Computed values

C5H6ClN3O3 (P21/c) by r2SCAN+rVV10 -> energy above the hull (EAH) 417 meV/atom, cohesive energy 4.52 eV/atom, mass density 1.78 g/cm³
tetragonal Sr₂IrPtN (P4/mmm) by HSE06 -> calculated E_gap 0.00 eV